Calculations on the initial uptake of tetrakis(dimethylamido)hafnium after the inhibitor hexafluoroacetylacetone (enol) (100 Pa; a layer with a one-molecule gap in each cell wherever it stays) on clean W(110) vs. a-Si₃N₄ bearing 4.3 NH₂/nm² and 4.3 NH/nm² (precursor supplied at 10 Pa) with transition-state theory on rev-vdW-DF2//r2SCAN+rVV10 (no better than guessing on published processes) (remark: this method missed its lab check on sticking probabilities; first steps on ideal surfaces, not a film's selectivity; one patch of a glass that a learned potential made; the slab has a lower form; this approach missed its lab check on selectivity; uptake on Si3N4 may be too low; uptake on W(110) may be too high) yield a log10[uptake rate on W(110) / uptake rate on Si₃N₄] at 150 °C of 3.1, a log10[uptake rate on W(110) / uptake rate on Si₃N₄] at 250 °C of 2.1 and a log10[uptake rate on W(110) / uptake rate on Si₃N₄] at 350 °C of 1.4.
With rev-vdW-DF2//r2SCAN+rVV10, we obtain for butylsilane adsorbed on clean (111) surface of copper (0.88 nm² supercell) (remark: this method missed its lab check on desorption) a molecular ΔE_ads (negative for binding) of -0.52 eV.
Calculations on EtCOOH adsorbed on amorphous HfO2 with 6.7 OH per nm² (intact molecule, surface coverage 0.84 nm^-2) with r2SCAN+rVV10 (remark: one small patch, and a learned potential made the glass) yield a slab deformation energy of 0.30 eV, an E_def(adsorbate) of 0.16 eV, an interaction energy between the deformed adsorbate and the deformed surface of -1.96 eV and an Ec^nl contribution to E_ads of -0.47 eV.
Calculations on a Ga atom (bonded to 4 O at 1.81 to 1.86 Å) in amorphous gallium zinc oxide with an atomic Ga:Zn ratio of 1:5 (defect-free, melt-quenched sample 2) with r2SCAN with semicore states (remark: such values missed their lab check; a learned potential made the glass) yield a C_Q (e²qQ/h) of ⁷¹Ga of -13.3 MHz.